{"compound": "SrPbSb2O4Cl2", "space_group": "Amm2, No. 38", "method": "GW (G0W0 from r2SCAN)", "calculated lowest direct bandgap [eV]": 4.128}
{"compound": "Ge2Te5", "space_group": "C2/m", "method": "GW (G0W0 from r2SCAN)", "calculated lowest direct bandgap [eV]": 0.320}
{"compound": "mercurous bromide", "space_group": "I4/mmm, No. 139", "system": "constrained to the HgCl lattice", "method": "rev-vdW-DF2", "calculated lowest direct bandgap [eV]": 2.234}
{"compound": "ordered In0.2Ga0.4Al0.4N", "space_group": "R3m, No. 160", "method": "GGA-PBEsol", "calculated lowest direct bandgap [eV]": 0.978}